Cd2 In1 K1 S2 Se2 in Fmm2
functional: DFT (r2SCAN)
lowest zone-center optical phonon frequency (negative if imaginary): 48.53 cm^-1
average high-frequency dielectric constant: 5.410
isotropically averaged refractive index n(λ → ∞): 2.326